Simulation summary

Formula, Space group, Case, Theory, Remark, Result
Ga2Co2LaB, P4/mmm, sheared by +3.38% between the [100] and [001] axes, PBEsol, -, lowest zone-centre optic mode frequency (negative when imaginary) 107.0 cm^-1
Al2CuPt2Ru, P-4m2, -, PBEsol, -, "lowest zone-centre optic mode frequency (negative when imaginary) 87.99 cm^-1; ρab (phonon-limited, 300 K) 34.91 uOhm cm; c-axis resistivity due to electron-phonon scattering at room temperature 99.36 uOhm cm; electron-phonon coupling parameter 0.283; electron MFP at room temperature 5.106 nm"
BiSeBr, P63mc, +0.75% biaxial strain in the (0001) plane, r2SCAN+D3(BJ), -, lowest zone-centre optic mode frequency (negative when imaginary) 18.20 cm^-1
CsGeSbI6, P312, at 4 GPa, PBE0, -, lowest zone-centre optic mode frequency (negative when imaginary) -30.01 cm^-1
L12 TaRh3, Pm-3m, -, PET-OMAD-S (machine-learned potential), -, lowest zone-centre optic mode frequency (negative when imaginary) 132.7 cm^-1
NiAuMn, I4mm, -, PET-OMat-S (machine-learned potential), not the ground state, lowest zone-centre optic mode frequency (negative when imaginary) 137.9 cm^-1
Co2Pt2IrAl, P4mm, on the lattice of Co2Pt2NiAl, PBEsol, -, lowest zone-centre optic mode frequency (negative when imaginary) 85.31 cm^-1
NbTa2AsSb2, Amm2, -, PET-OMAD-S (machine-learned potential), -, lowest zone-centre optic mode frequency (negative when imaginary) 99.00 cm^-1
BiSeO, I4/mmm, at 6 GPa, r²SCAN, -, lowest zone-centre optic mode frequency (negative when imaginary) 53.06 cm^-1
MgHgZn2S4, R3m, "+2.4% biaxial strain in the (0001) plane, other dimensions held", r²SCAN, -, lowest zone-centre optic mode frequency (negative when imaginary) 31.93 cm^-1
PtN2, Pa-3, "biaxially strained by +2.4% in the (001) plane, cell otherwise fixed", PBEsol, -, lowest zone-centre optic mode frequency (negative when imaginary) 167.3 cm^-1
BaSrAsI, R3m, -, HISS, -, lowest zone-centre optic mode frequency (negative when imaginary) 53.89 cm^-1